{"formula": "hydrogen-passivated Si(100)-2×1 surface with a single H on every dimer atom", "case": "surface Si atom (bonded to 3 Si, and to Hf of the adsorbate; 0.1 Å above the adsorbate-free surface's top heavy atom) beside the adsorbed product of the step Si-H* + HfI4 → Si-HfI3* + HI, adsorbed at an areal density of 0.85/nm²", "xc": "r2SCAN+rVV10", "remark": "the product may have lower forms", "d_min(Si–Si) [angstrom]": 2.37, "length of the longest silicon–silicon bond [angstrom]": 2.43, "substrate–adsorbate bond distance d(Si–Hf) [angstrom]": 2.65}